Zr2V2C3N (R-3m, rhombohedral), at the lattice parameters of Ti2V2C3N by optB88-vdW → mean density of states in a window of roughly ±0.2 eV centred on E_F 0.396 states/eV per atom
CaAgTeF (P4/nmm), +1% uniaxial strain along [001], other dimensions held by TASK → calculated E_g^dir 2.596 eV
TaIr2Co (Amm2, orthorhombic) by DFT-r2SCAN → Θ_D (elastic) 419.5 K
AlB2N2P (P3m1, trigonal), pressure: 4 GPa by DFT-r2SCAN → calculated energy gap 0.52 eV
SrPb2Se3 (Immm) by OFR2 → conduction-band effective mass 0.22 m₀
Ir21B6Sn2 (Fm-3m, cubic) by DFT-PBEsol → volume per atom 12.9 Å^3/atom
MnCoPt6Ni (Fmm2, orthorhombic) by DFT-PBEsol → mean density of states in a window of roughly ±0.2 eV centred on E_F 1.179 states/eV per atom, spin polarisation near the Fermi level -12.52 %, maximum local spin moment 3.225 Bohr magnetons
stannite Cu2ZnSiTe4 (I-42m), -1.5% uniaxial strain along [110] by PET-MAD-S 1.6 (machine-learned potential) → volume per atom 26.5 Å^3/atom
Ir2Sn2SeS (Pc, monoclinic) by SevenNet-0 (machine-learned potential) → volume per atom 20.0 Å^3/atom
Ba2Pd3O5 (Cmmm, orthorhombic), pressure: 20 GPa by OFR2 → mean density of states in a window of roughly ±0.2 eV centred on E_F 0.544 states/eV per atom
Sc7Ni2Te2 (Imm2, orthorhombic), ε_[100] = +1.5%, uniaxial by SevenNet-l3i5 (machine-learned potential) → volume per atom 21.6 Å^3/atom
BaBiSe2F (P4/nmm, tetragonal), ε_[110] = +0.5%, uniaxial by DFT-HSE06 → calculated energy gap 1.10 eV
CdIn4P4S (R3m, rhombohedral) by DFT-PBEsol → reciprocal of the direction-averaged inverse hole effective mass 0.137 m₀
YIr2GeP (I4mm, tetragonal) by MACE-MPA-0 (machine-learned potential) → Voigt–Reuss–Hill shear modulus 65.51 GPa, Young's modulus (Voigt–Reuss–Hill average) 173.6 GPa, C11 293.7 GPa, C12 107.5 GPa, C13 111.5 GPa, C33 243.8 GPa
InAlS2 (Cm, monoclinic) by TM → conduction-band effective mass 0.32 m₀
Ac2SeH4 (R-3m, rhombohedral) by DFT-HSE06 → calculated E_g^dir 3.576 eV, Voigt–Reuss–Hill shear modulus 40.71 GPa, Young's modulus (Voigt–Reuss–Hill average) 101.2 GPa, C11 139.6 GPa, C12 40.57 GPa, C13 28.54 GPa
TaNbRuCo3 (R3m, rhombohedral), (11-20)-plane biaxial strain: +2.4% by DFT (LDA) → total magnetic moment per atom 0.02 μ_B/atom
TlSe-type InGaSe2 by DFT-PBEsol → volume per atom 24.5 Å^3/atom
AlB4N3As2 (R3m, rhombohedral) by DFT-HSE06 → mean density of states in a window of roughly ±0.2 eV centred on E_F 0.027 states/eV per atom
Ti2TaNi (P4/mmm, tetragonal) by RPA@r2SCAN → enthalpy of formation -0.17 eV atom⁻¹
PdCo2Si4 (R-3m) by DFT-r2SCAN → enthalpy of formation -0.36 eV atom⁻¹
BaPdAgGa (R3m, rhombohedral) by DFT-PBEsol → Θ_D (elastic) 191.5 K
Ta2Fe3Co (P63/mmc, hexagonal) by DFT-r2SCAN (remark: doubtful: it includes the strain energy of another functional's geometry) → enthalpy of formation -0.03 eV atom⁻¹
AgCoF4 (Cmmm, orthorhombic) by DFT-HSE06 → calculated energy gap 1.53 eV